First-principles data

With vdW-DF-C09, we obtain for orthorhombic ordered Hf0.25Ti0.75N in Cmmm, no. 65 a cell volume per atom of 10.0 Å3/atom.
With MACE-MPA-0 (machine-learned potential), we obtain for orthorhombic Ni2Pt3PdSi3 in Amm2, no. 38 a frequency of the lowest Γ-point optical mode (negative values denote imaginary frequencies) of 26.10 cm⁻¹.
With r2SCAN, we obtain for hexagonal SrZrSe3 in P63/mmc, no. 194 (at 2 GPa) a cell volume per atom of 26.7 Å3/atom.
Calculations on orthorhombic HfZrW3Ti3Si8 in Pmm2, no. 25 (-1.2% biaxial strain in the (001) plane) with PET-OMAD-S (machine-learned potential) yield a cell volume per atom of 15.2 Å3/atom.
With r2SCAN, we obtain for tetragonal RuFe2Pt in P4/mmm, no. 123 (+1% biaxial strain in the (001) plane) a net spin moment of 0.00 μB/atom.
With PBE, we obtain for orthorhombic ordered Sn0.5Si0.5O2 in F222, no. 22 (-2% biaxial strain in the (001) plane) a cell volume per atom of 17.6 Å3/atom.
Calculations on A15 Nb3Au with PBE (remark: doubtful: it includes the strain energy of another functional's geometry) yield a formation energy per atom of -0.11 eV/atom.
With AM05, we obtain for CoNi4Cu5 in P-6m2 (-1.5% biaxial strain in the (0001) plane) an electronic DOS in a window of about ±0.2 eV centered on the Fermi energy of 0.918 states/eV per atom, a spin polarisation near the Fermi level of -24.08 % and a maximum spin magnetic moment on a single atom of 1.505 μ_B.
With PBEsol, we obtain for L10 NiCu (remark: doubtful) an electronic DOS in a window of about ±0.2 eV centered on the Fermi energy of 1.139 states/eV per atom.
With PBEsol, we obtain for CoCuAl3 in I4mm (+2% biaxial strain in the (001) plane, other dimensions held) a mean nearest-neighbour distance of 2.522 Å, a minimum first-shell distance around Co of 2.473 Å and a longest Co–neighbour distance in the first coordination sphere of 2.476 Å.
With PBE, we obtain for CoNiSi2 in Pmc21 (at 12 GPa) a longest Ni–neighbour distance in the first coordination sphere of 2.686 Å and a ΔV/V0 of -5.829 %.
Calculations on Sc3BiO6 in R32 (R3 order with 38% unlike pairs) with MACE-MPA-0 (machine-learned potential) yield a G_Hill of 61.56 GPa, a Young's modulus (Voigt–Reuss–Hill average) of 160.9 GPa, a maximum zone-centre vibrational frequency of the computational cell of 645.0 cm⁻¹, a configurational energy relative to the ordered R3 structure containing 50% unlike pairs of 2.217 meV/atom, a ν_VRH of 0.307 and a polycrystalline longitudinal elastic wave velocity vl of 6.299 km s⁻¹.
Calculations on rhombohedral NaBiS2 in R-3m, no. 166 (-1.5% biaxial strain in the (0001) plane) with PBE yield a (0001) out-of-plane strain of 1.207 %.
With PET-OMAD-S (machine-learned potential), we obtain for GaInAsSb in P3m1 a formation energy per atom of -0.16 eV/atom.
With HSE06@PBE, we obtain for tetragonal NaBiSSe in I41md, no. 109 (-1% biaxial strain in the (110) plane) a calculated direct gap Eg,dir of 1.151 eV.
Calculations on ZnO with r2SCAN+D3(BJ) yield a calculated direct gap Eg,dir of 1.261 eV. In the lab, ZnO (P63mc) shows a band gap of 3.4 eV (wurtzite, 300 K).